Calculated properties

| Crystal | Symmetry | Case | Theory | Remark | Result |
|---|---|---|---|---|---|
| reaction Ru(Me-amd)* → Ru* + Me-amd* on Ru(10-11) | - | Me-amd: N,N'-dimethylacetamidinate | rev-vdW-DF2 | - | length of the breaking Ru-N bond in the transition state 3.05 angstrom; rigid-slab imaginary frequency at the first-order saddle point, given as a positive number 44 cm^-1; q_ads(TS), net Bader charge -0.45 e; zero-point energy correction to the forward activation energy 0.00 eV |
| amorphous InGaZnO4 (cooled at 270 K/ps) | - | O atom (neighbours Ga at 1.83 Å (which has 4 O), In at 2.10 Å (5 O), In at 2.30 Å (5 O)), defect-free, quenched sample 3, 1 eV broadening, energy scale calibrated to ZnO's measured peak | LAK with a full core hole on r²SCAN geometries | such values missed their lab check; a learned potential made the glass | O K-edge absorption threshold (taken at a cross-section of 0.25 Mb) 531.35 eV; center of mass of the O K-edge XAS spectrum between 528 and 548 eV 538.19 eV; O K-edge NEXAFS peak position (1st of 3) 533.0 eV; O K-edge NEXAFS peak energy (2nd peak out of 3) 535.5 eV; energy position of peak 3 of 3 in the O K-edge absorption spectrum 539.2 eV |
| H/Si(111) (1 ML, one H on each top Si) | - | C atom (in C2H5; bonded to 3 H and C) of reacted C2H4 (turned into C2H5 (with H from the slab, on Si)), surface coverage 0.87 nm⁻² | r²SCAN ΔSCF on r²SCAN+rVV10 geometries | not checked against measurements; other products may be lower | C 1s BE shift (reference: C attached to C and 2 H in C₂H₄ vapor) -1.44 eV; ΔBE_initial-state(C 1s) vs. C bonded to 2 H and C in C₂H₄(g) 0.14 eV; relaxation contribution to the C 1s chemical shift, referenced to carbon bonded to 2 H and one C in the free C₂H₄ molecule -1.58 eV |
| gaseous ZnEt(tBu) | - | name: (tert-butyl)(ethyl)zinc | PBE0-D3(BJ)//ωB97X-D3(BJ) | not checked against measurements; the ion is at best metastable | EA_adiab -0.27 eV; vertical photodetachment energy of the anion 0.36 eV |
| elementary step COOH* + * → CO₂* + H* on Ir(211) | - | - | rev-vdW-DF2 | not checked against measurements | ΔE_rxn (species adsorbed separately) -0.02 eV |
| free-standing monolayer 2H-WS2 | - | - | r²SCAN+rVV10 with spin–orbit coupling | - | calculated electronic band gap 1.71 eV |
| dissociation of adsorbed HN(CH₃)₂ into adsorbed CH₃NHCH₂ and H on the Al/Co-terminated CoAl(110) surface | - | - | harmonic transition-state theory on r²SCAN+rVV10//rev-vdW-DF2 | the same calculation in rev-vdW-DF2 missed its lab check on barriers; the slab's lower magnetic state isn't used | log10(k_f/s⁻¹) at 200 °C 7.6; log10(k_f/s⁻¹) at 300 °C 8.5; log10(k_f/s⁻¹) at 400 °C 9.2; log10 of the reverse rate coefficient in s⁻¹ per surface site at 300 °C, for unit coverages of the reacting species 3.5; log10 of the reactive sticking coefficient at 300 °C 0.0 |
| RuAl | Pm-3m | interstitial He, most stable site, He next to 2 Ru and 4 Al, He taken from He gas | r²SCAN | not checked against measurements | heat of solution without zero-point correction 4.65 eV; ZPE-corrected solution energy 4.74 eV |
| the gas-phase dissociative ionization e⁻ + Zr(allyl)Cl3 → ZrCl3⁺ + allyl + 2 e⁻ | - | - | ωB97M-V//ωB97X-D3(BJ) | not checked against measurements | 0 K thermochemical threshold energy 10.62 eV |
| 4H-SiC | P63mc | Na on Si's site, 4H polytype, quasi-cubic (k) Si site, neutral, 3 unpaired electrons, 1e20 defects/cm³, 300 K, relaxation-time approximation | HSE06 (partly with r²SCAN force constants) + T-matrix and Boltzmann transport | the same calculation in r2SCAN missed its lab check; leaves out scattering by the defect's spin or reorientation; the change in the bonds probably reaches beyond the atoms calculated; from a small supercell, whose images affect the defect strongly | phonon frequency at 50% thermal conductivity accumulation 2.6 THz; phonon mean-free-path threshold below which 50% of heat conduction occurs 1600 nm |
| [InI(H₂O)₅]²⁺ complex in water | - | singlet octahedral complex | ωB97M-V/SMD//B3LYP-D4 with no outer waters | - | highest occupied molecular orbital (HOMO) energy -9.703 eV; E_LUMO (possibly a diffuse state) -0.310 eV; gas-to-solution transfer energy (continuum solvent model) -1011.0 kJ mol⁻¹; μ about the COM 24.53 D |
| TaCl₄ on N-terminated ε-TaN(10-11) | - | - | detailed balance with unit sticking on r²SCAN+rVV10//rev-vdW-DF2 | the same calculation in rev-vdW-DF2 missed its lab check on binding energies | log10 k_des (s⁻¹) at 200 °C -38.2; log10 k_des (s⁻¹) at 300 °C -28.4; log10 k_des (s⁻¹) at 400 °C -21.5 |
| the reaction Al(CH3)2ClF* → Al(CH3)2F* + Cl* on Al/Ir-terminated IrAl(110) | - | - | optB88-vdW//rev-vdW-DF2 | this method puts whole depositions too far uphill | ΔE_rxn (species adsorbed separately) -0.46 eV |
| a free-standing (011) film of 8 cation layers cut from polar orthorhombic (Pca21) HfO2 | - | polar axis c, at +1.5% biaxial strain, bare | one-shot HSE06 on r²SCAN+rVV10 orbitals and geometries | not checked against measurements; it may have no barrier to the lower form; only metastable; the k-mesh can miss a band edge | electron affinity from the bulk CBM at the positive polar surface -0.02 eV; EA (bulk band edge, negative polar face) 1.70 eV |
| CH3C(O)CHC(CH2)O adsorbed on Si-terminated MnP-type RhSi(011) (axes b < a < c) | - | - | rev-vdW-DF2 | - | Bader charge on the adsorbate (net) -1.68 e; work function shift on adsorption at 1 adsorbate per 1.58 nm² -0.35 eV; highest harmonic vibrational frequency of the adsorbate 3074 cm^-1 |
| [HfCl₄(H₂O)₂] + Cl⁻ = [HfCl₅(H₂O)]⁻ + H₂O in water | - | - | r²SCAN-D4/SMD//B3LYP-D4 with 12 explicit outer waters | the same calculation in ωB97M-V/SMD missed its lab check; the method's mean absolute error on like measurements is 1.9 log units | common logarithm of the equilibrium binding constant at 25 °C -4.7 |
| TiSi2 | Fddd | free-standing 0.79 nm diameter [001] nanowire, with a the shortest axis and c the longest, 30 atoms per repeat, as Ti10Si20 | r²SCAN | not checked against measurements; partly reconstructed from the ideal cut | energy ΔE above the bulk crystalline phase (T = 0 K) 0.859 eV per atom; excess energy per unit nominal surface area at 0 K 1.95 J m-2 |
| GaMe3 adsorbed on Ge(100)-(2×1), with one H on each dimer atom | - | coverage 0.78 per nm², reacted: split into GaC2H6 (on Ge) and CH3 (on Ge), 1 Ga-C bond opened | ωB97M-V//r²SCAN+rVV10 | not checked against measurements; other products may be lower | energy change on reactive adsorption of the gas-phase molecule (negative if exothermic) -0.62 eV |
| perovskite CaZrO3 | - | (111) film at -2% biaxial strain, space group P21/c, pseudocubic axes a ≤ b ≤ c, single domain at 0 K and fixed strain | GGA-PBEsol | not checked against measurements | average static permittivity ⟨ε_s⟩ 35.3; static relative permittivity along the film normal 40.7; zero-frequency relative permittivity along a 46.4; ε_b(0) 29.8; static k value in the c direction 29.8 |
| α-cristobalite SiO₂(101) with a single-silanol density of 4.9 nm⁻² | - | band of the antisymmetric deformation of CH3 bonded to N (the lower in wavenumber of 2 such; one mode per cell) at the reacting site after the step O-Hf(C5H5)(NMe2)2* → O-HfH(C5H5)(NMe2)* + MeN=CH2 (earlier: HfCp(NMe2)3 binds at O-H and loses NMe2 as HNMe2), cell area 1.6 nm² | r²SCAN+rVV10 | such values missed their lab check in r2SCAN+rVV10; the product may have lower forms | harm. freq. 1428 cm^-1; harmonic frequency of the deuterated isotopologue (D replacing H) 1025 cm^-1 |
| SiClOC(CH3)(CHC(CH3)(O)) adsorbed on Ni/Si-terminated NiSi(111) | - | - | rev-vdW-DF2 | - | shortest C-Si distance (adsorbate C, surface Si) 1.96 angstrom; shortest O-Si distance (adsorbate O, surface Si) 1.69 angstrom; shortest adsorbate-surface Si-Si bond length 2.34 angstrom; longest C-C bond length in the adsorbate 1.57 angstrom; max. C-O bond length (adsorbate) 1.47 angstrom; O–Si bond distance in the adsorbate 1.65 angstrom |
| ThMn12-type titanium beryllide | - | geometry optimized at the r²SCAN level | LAK + Boltzmann transport with a constant relaxation time | the same calculation in r2SCAN missed its lab check on Hall coefficients for a constant mean free path; so anisotropic that a polycrystal's value can lie far from the mean | low-field ordinary Hall constant at 295 K for a field applied along the a direction (positive if hole-like) 1.94 ×10⁻¹⁰ m³/C; ordinary Hall coefficient R_0 in the low-field limit (T = 295 K, H ∥ c, negative for electrons) 6.37 ×10⁻¹⁰ m³/C; low-field ordinary Hall constant at 295 K, averaged over field directions (positive if hole-like) 3.42 ×10⁻¹⁰ m³/C |
| MgO (magnesium oxide) | Fm-3m | Sn at the Mg position, charge-state-specific ground-state geometry | HSE06 | not checked against measurements | relaxation volume of the defect with charge 0 17.3 Å3; rate of change of formation energy with (001) in-plane biaxial tensile strain at charge 0 -246 meV/%; ∂E_form/∂ε for [110] uniaxial loading with free lateral relaxation, tensile strain positive, charge 0 -117 meV/% |
| amorphous Al₂O₃ surface with F at an areal density of 7.2 atoms/nm² | - | Cl atom (bonded to Zr; one of 3 alike) of intact adsorbed ZrCl4, surface coverage 0.90 nm⁻² | HSE06 ΔSCF on r²SCAN+rVV10 geometries | not checked against measurements; one small patch, and a learned potential made the glass; the surface is metastable, as it has a lower form; a bond of the surface opens | Cl 2p3/2 core-electron binding energy shift (ΔCEBE) relative to Cl bound to Zr in an isolated ZrCl₄ molecule -1.13 eV |
| the reaction MoCl2* → MoCl* + Cl* on Si-terminated Mo3Si(110) | - | - | rev-vdW-DF2 | this method missed its lab check | reaction barrier measured from the adsorbed reactant 0.35 eV |
| the gas-phase reaction WF6 + cyclo[NHSiH2NHSiH2] → W(cyclo[NSiH2NHSiH2])F5 + HF | - | second reactant: a molecular model of a silazane ring of two Si; surface modeled: silicon nitride | CCSD(T)//ωB97X-D3(BJ) | not checked against measurements; a structure keeps a stray imaginary mode | enthalpy of reaction at 298 K 3.9 kJ mol⁻¹ |
| a-In–Ga–Zn–O with cation ratio In:Ga:Zn = 5:1:6 | - | nearest metal to an H on metal at an O vacancy holding one H (charge -1; with two electrons trapped on metals) | r²SCAN ΔSCF | not checked against measurements; a learned potential made the glass; without the cell's charged background, about 0.2 eV higher per unit of positive charge; most sites may ionize in a larger cell; some sites aren't minima in HSE06; some sites include a lasting rearrangement of the glass; most sites are probably less stable than at charge +1 | average Ga 2p binding energy shift for 4 sites occupied by Ga, with respect to the Ga average in the defect-free film 0.12 eV; minimum Ga 2p core-level shift (CLS) across 4 Ga sites, referenced to the mean Ga binding energy in the defect-free film -0.14 eV; Ga 2p binding energy minus its mean over Ga atoms in the defect-free film, highest of 4 sites where the atom in question is Ga 0.52 eV |
| gaseous Si(NMe2)2(OMe) | - | name: bis(dimethylamido)(methoxo)silicon | ωB97M-V//ωB97X-D3(BJ) | - | Si 3p weight in the hole orbital created by vertical ionization 37 %; Si 3s weight in the hole orbital created by vertical ionization 20 %; N 2p weight in the hole orbital created by vertical ionization 19 %; O 2p weight in the hole orbital created by vertical ionization 8 %; C 2p weight in the hole orbital created by vertical ionization 5 %; H 1s weight in the hole orbital created by vertical ionization 4 % |
| gas-phase dissociation GeCl2(OtBu) → GeCl(OtBu) + Cl | - | - | r²SCAN-D4//ωB97X-D3(BJ) | not checked against measurements | 0 K bond dissociation energy 2.11 eV |
| zincite (zinc oxide) | - | Ru interstitial | HSE06 | a lower state may be missing; less sure for a partly filled d or f shell; a charge may not be stable; the host's gap may be too narrow; this method missed its lab check | (2+/+) charge transition level above the VBM 2.46 eV; (2+/+) charge transition level below the CBM 0.09 eV; (+/0) charge transition level above the VBM 2.48 eV; donor ionization energy (+/0) 0.06 eV |
| Sc-doped wurtzite AlN with Sc on 25% of cation sites | - | cell and ions relaxed to zero stress, one Al₃₆Sc₁₂N₄₈ SQS cell, single ferroelectric domain | LDA | - | C11 328 GPa; C12 156 GPa; C13 136 GPa; C33 230 GPa; C44 104 GPa |
| vacuum-separated ZrO₂ (111) slab containing 5 cation planes and constructed from the non-centrosymmetric orthorhombic structure (space group Pca2_1) | - | polar axis ∥ c, double-sided H₂O adsorption at 5 per 46 Å² per face | one-shot HSE06 on r²SCAN+rVV10 orbitals and geometries | this method missed its lab check; some molecules are loosely bound and turn easily; sensitive to the arrangement of H; the k-mesh can miss a band edge | ionisation potential from the bulk valence band maximum at the positively polarised face 6.17 eV; ionisation energy I from bulk E_v at the surface with negative bound charge 8.24 eV |